{"compound": "inverse trirutile Cr₂WO₆", "space_group": "P4₂/mnm", "method": "r2SCAN+U", "phonon cut-off frequency ν_max [cm⁻¹]": 861, "DOS-weighted average phonon frequency ωav [cm⁻¹]": 416, "Debye characteristic temperature from the first moment of the phonon spectrum [K]": 797, "largest phonon band gap [cm⁻¹]": 62, "E_ZPE [meV atom⁻¹]": 77.3, "specific heat cv at 298 K [J g⁻¹ K⁻¹]": 0.416}
{"compound": "aluminum monoxycarbide", "space_group": "Pna2₁", "method": "r2SCAN", "phonon cut-off frequency ν_max [cm⁻¹]": 960, "maximum longitudinal phonon frequency at the Gamma point [cm⁻¹]": 960, "DOS-weighted average phonon frequency ωav [cm⁻¹]": 476, "Debye characteristic temperature from the first moment of the phonon spectrum [K]": 914, "largest phonon band gap [cm⁻¹]": 114, "E_ZPE [meV atom⁻¹]": 88.6}
{"compound": "silver metaborate", "space_group": "Cc", "method": "r2SCAN", "phonon cut-off frequency ν_max [cm⁻¹]": 1489, "maximum longitudinal phonon frequency at the Gamma point [cm⁻¹]": 1489, "DOS-weighted average phonon frequency ωav [cm⁻¹]": 510, "Debye characteristic temperature from the first moment of the phonon spectrum [K]": 979, "largest phonon band gap [cm⁻¹]": 113, "E_ZPE [meV atom⁻¹]": 94.9}
{"compound": "YCuSnSe₃", "space_group": "P2₁/m", "method": "r2SCAN", "phonon cut-off frequency ν_max [cm⁻¹]": 225, "maximum longitudinal phonon frequency at the Gamma point [cm⁻¹]": 225, "DOS-weighted average phonon frequency ωav [cm⁻¹]": 121, "Debye characteristic temperature from the first moment of the phonon spectrum [K]": 232, "largest phonon band gap [cm⁻¹]": 0, "E_ZPE [meV atom⁻¹]": 22.5}